BST50 in Pmm2, P = 3 GPa
functional: DFT (PBEsol)
remark: without LO-TO splitting
highest optical phonon frequency at Γ: 736 cm-1

La2O6RuSc in Fm-3m
functional: SevenNet-l3i5 (machine-learned potential)
remark: without LO-TO splitting
highest optical phonon frequency at Γ: 805 cm-1